DFT results

## (-111) surface of monoclinic HfO2, hydroxylated with 2.3 terminal and 2.3 bridging OH per nm², reaction O-H* + NbF5 → O-NbF4* + HF (first ligand exchange), A_cell = 1.31 nm²
RPBE//r²SCAN+rVV10 results
remark: not checked against measurements
reaction energy after byproduct desorption, relative to the separated reactants: -0.76 eV
ΔE_rxn from separated reactants to products still adsorbed on the surface: -0.58 eV
ΔE_des (gaseous product): -0.17 eV

## alpha-quartz SiO2, nearest-neighbor P_Si–S_O pair, most stable geometry for each charge state
DFT (r2SCAN) results
remark: not checked against measurements
lowest principal value of the force dipole tensor at defect charge q = +1, Fermi level at the top of the valence band (positive when it dilates the crystal): -1.6 eV
elastic dipole tensor, middle principal component, q = +1, EF at VBM, positive if the defect expands the lattice: 1.3 eV
P1 in the +1 charge state for EF = Ev (elastic dipole principal values ordered P1 ≥ P2 ≥ P3, positive for dilatation of the crystal): 7.2 eV